First-principles data

Formula & Space group & Case & Functional & Net spin on all the Ga atoms [electrons] & Net spin on all the In atoms [electrons] & Net spin on all the O atoms [electrons] & Net spin on all the Zn atoms [electrons] \\
\hline
IGZO & P2/m, no. 10 & Zn vacancy defect adjacent to a Zn vacancy defect, row-ordered Ga/Zn, q = -1, S = 1/2, approximately C1 symmetry & HSE06 & 0.00 & 0.00 & 1.00 & 0.00 \\